Computed values

According to r2SCAN+rVV10, RuHfZnO6 [P321] has a net spin moment of 0.2 Bohr magnetons per atom.
At the r²SCAN level, MgY2O4 [P6_3/mmc] shows a net spin moment of 0.0 Bohr magnetons per atom.
At the r²SCAN level, Fe5Cu2Ag2NaSe10 [P2] shows a net spin moment of 0.0 Bohr magnetons per atom.
At the r²SCAN level, Fe2ZnGeN4 [Pc] shows a net spin moment of 0.0 Bohr magnetons per atom.
According to r2SCAN+U, Ru3TiO6 [R3] has a net spin moment of 0.0 Bohr magnetons per atom.
According to r2SCAN+rVV10, MoSn2O7 [P1] has a net spin moment of 0.0 Bohr magnetons per atom.
At the r2SCAN+rVV10 level, In2SiSe5 [P-3m1] shows a net spin moment of 0.0 Bohr magnetons per atom.
At the r²SCAN level, Ni9Fe11Si12 [Amm2] shows a net spin moment of 0.0 Bohr magnetons per atom.
At the r²SCAN level, Co2CrNb [P3m1] shows a net spin moment of 0.6 Bohr magnetons per atom.
At the r²SCAN level, Fe2Ti3N3 [I4/mmm] (remark: the magnetic order is undecided) shows a net spin moment of 0.0 Bohr magnetons per atom.
At the r²SCAN level, Mn2O3 [Pnma] shows a net spin moment of 0.0 Bohr magnetons per atom.
According to r2SCAN+rVV10, Ir4OS7 [P2/m] (remark: the magnetic order is undecided) has a net spin moment of 0.0 Bohr magnetons per atom.
At the r2SCAN+rVV10 level, Fe2KSe3 [Cmcm] shows a net spin moment of 0.0 Bohr magnetons per atom.
According to r²SCAN, SrAlO2F [P-421m] has a net spin moment of 0.0 Bohr magnetons per atom.
According to r²SCAN, Mo5N4 [P3m1] has a net spin moment of 0.0 Bohr magnetons per atom.
According to r²SCAN, Ca2PbSnTeSe3 [Pmmm] has a net spin moment of 0.0 Bohr magnetons per atom.
According to r2SCAN+rVV10, ScTi4P5 [Cmcm] has a net spin moment of 0.0 Bohr magnetons per atom.
According to r²SCAN, AcFeSiH [P4/nmm] has a net spin moment of 0.0 Bohr magnetons per atom.
At the r²SCAN level, AuRhO2 [R-3m] shows a net spin moment of 0.0 Bohr magnetons per atom.
According to PBEsol, ZnCo4Nb2Ti [P4/mmm] has a net spin moment of 0.5 Bohr magnetons per atom.
At the r2SCAN+U level, NiLu2O5 [C2/m] shows a net spin moment of 0.0 Bohr magnetons per atom.
According to r²SCAN, La3MnBi5 [P63/mcm] has a net spin moment of 0.4 Bohr magnetons per atom.
According to r²SCAN, FeAs2 [Pnnm] has a net spin moment of 0.0 Bohr magnetons per atom.
According to optB88-vdW, Nb2SeS2 [P2_1/c] has a net spin moment of 0.0 Bohr magnetons per atom.
At the r²SCAN level, CuNi4Co [Pmmm] shows a net spin moment of 0.7 Bohr magnetons per atom.
At the r²SCAN level, Cr7Ge [P-4m2] shows a net spin moment of 0.3 Bohr magnetons per atom.
At the r²SCAN level, Hf2Ca3Ge [P2_1/m] (remark: the magnetic order is undecided) shows a net spin moment of 0.0 Bohr magnetons per atom.
According to r²SCAN, Ag2CuHf [P4/nmm] (remark: the magnetic order is undecided) has a net spin moment of 0.1 Bohr magnetons per atom.
According to r²SCAN, Mo2B2O9 [C2] has a net spin moment of 0.0 Bohr magnetons per atom.
According to r²SCAN, AlInMnCrTi4 [R3m] has a net spin moment of 0.1 Bohr magnetons per atom.
According to r2SCAN+rVV10, Cr3ScAs3 [R3m] has a net spin moment of 0.4 Bohr magnetons per atom.
At the r2SCAN+rVV10 level, Hg2Se [P-3m1] shows a net spin moment of 0.0 Bohr magnetons per atom.